First-principles data

At the HSE06@PBE level, ordered Ge₀.₁Si₀.₉ in I4̄, tetragonal (remark: doubtful: the k-points may have missed a band edge, or a crossing of bands) shows a theoretical widest gap in the density of states around E_F of 1.138 eV and a theoretical energy gap between occupied and unoccupied states of 1.138 eV.
According to r2SCAN+D3(BJ)-ATM, Be₂PI in R3m, rhombohedral has a theoretical direct band gap of 2.909 eV.
At the HSE level, the (11-20) surface of Al5P3As2 in R3m (5.9 Å film) (remark: doubtful: the step to a band edge, which was taken from another method's bands, may not hold here) shows an ionisation energy of 5.94 eV.
According to revPBE+D3(BJ), the (110) surface plane of silver (8.5 Å film) (remark: doubtful) has a D(E) averaged from about 0.2 eV below to about 0.2 eV above E_F of 0.321 states/eV per atom.
At the LDA level, ordered Cs₂Sb₁.₅P₁.₅ in Cm, monoclinic shows a hole eff. mass (directional harmonic avg.) of 0.488 m₀.
At the GGA-PBEsol level, a substitutional Pd impurity at the Li site in LiVO₂ in P4/mmm, tetragonal (1 in 8) (remark: doubtful) shows a substitution energy E_sub of 6.71 eV.
According to GGA-PBEsol, the (110) surface plane of Ta₂CuAl in Pmmm, orthorhombic (6.9 Å film) has a vacuum work function of 4.59 eV.
According to PBE0@PBE, the (11-20) surface of CdZn2Te3 in P3m1 (4.3 Å film) has a theoretical bandgap energy of 3.78 eV.
At the B3LYP level, a substitutional Sn impurity at the Al site (next to 3 As and 1 P) in Al₃PAs₂ in P3m1, trigonal (8.33% Sn) (remark: doubtful) shows a net spin magnetization integrated over the cell of 0.500 μB and a maximum atom-resolved spin moment of 0.017 μB.
At the MACE-MPA-0 (machine-learned potential) level, YSc₃B₈ in P6/mmm, hexagonal shows a bulk modulus of 209 GPa.
According to vdW-DF-cx, SnCuO₂ in P4mm, tetragonal has a volume of 14.3 Å3/atom.
According to r²SCAN, the (100) surface of BTaO4 in I41/amd (9.3 Å film) has a γ_surf of 1.45 J/m^2.
At the GGA-PBE level, BaSrHf2O6 in Cmcm shows an electron band mass of 0.55 m₀.
At the r²SCAN level, the (001) surface plane of Ag₂Ni₃Sn₂ in C2/m, monoclinic (5.1 Å film) shows a vacuum work function of 4.39 eV.
Measurements on bulk InP (F-43m) find a band gap of 1.35 eV (300 K). At the HSE06@PBE level, the (110) surface of zinc-blende InP in F-43m (10.5 Å film) shows a theoretical bandgap energy of 1.66 eV.
At the r²SCAN level, a neutral vacancy on the Ta sublattice (6-fold site) in Zr₃Ta₃Al₂C₄ in P3̄m1, trigonal (36-atom cell) shows a D(E) averaged from about 0.4 eV below to about 0.4 eV above E_F of 0.354 states/eV per atom.